Computed values

4H-SiC (P63mc), interstitial Pt, in its lowest form at each charge by DD-r²SCAN (remark: not checked against measurements) → lowest principal elastic dipole moment at charge +2 and EF = Ev (positive sign: defect expands the lattice) 22.3 eV, intermediate principal value of the force dipole tensor (elastic dipole, positive for dilation of the crystal) in the +2 charge state, EF at the valence band top 34.7 eV, largest eigenvalue of the defect force-dipole tensor at charge +2, with the Fermi level at the valence band edge (positive when the defect expands the lattice) 36.0 eV